Simulation summary

At the HSE06 ΔSCF on r2SCAN geometries level, an O atom (of a hydroxyl; neighbours In at 2.24 Å (which has 5 O), In at 2.28 Å (6 O), In at 2.40 Å (5 O); H at 0.973 Å; 0.97 Å from the defect) at interstitial H (charge -1; as a hydroxyl; nearest metals Zn at 2.4 Å, Zn at 2.6 Å, In at 2.8 Å, In at 2.8 Å and In at 2.9 Å) in InGaZnO4 (amorphous) (remark: a learned potential made the glass; it may ionize in a larger cell; metals trap two of the electrons, and in HSE06 such forms are almost never as stable as charge +1; without the cell's charged background, about 0.2 eV higher per unit of positive charge) shows an O 1s chemical shift in binding energy, referenced to the average of all O sites in the defect-free film of 0.77 eV.